PBEsol gives GaSb (gallium antimonide) (space group F-43m, No. 216) (under [111] uniaxial compressive stress) (remark: not checked against measurements; in r2SCAN an instability sets in before the peak) an ideal compressive strength σc (first local maximum in true stress) of 11.9 GPa and a compressive ε_eng at σ_peak of 16 %.

RPBE predicts that TiSi2 (titanium disilicide) (space group Fddd, No. 70) (C54-type, b < a < c, compressive loading in the [100] direction, all other stress components zero) (remark: not checked against measurements; in r2SCAN an instability sets in before the peak) has an ideal compressive strength σc (first local maximum in true stress) of 70.3 GPa and a compressive ε_eng at σ_peak of 14.5 %.